Crystal  Space group  Case  Functional  Remark  ω_max(Γ) [1/cm]
rhombohedral CdZn₆O₇  R3m  -  r2SCAN  without LO-TO splitting  588
rhombohedral Pb₂CdSnTe₄  R3m  +2% uniaxial strain along [0001], other dimensions held  SevenNet-l3i5 (machine-learned potential)  without LO-TO splitting  119
L12 Pt3Ag  Pm-3m  +1.6% biaxial strain in the (001) plane  LDA  without LO-TO splitting  217
ZrAg5  Cmmm  on the lattice of ZrPd5  r2SCAN  without LO-TO splitting  227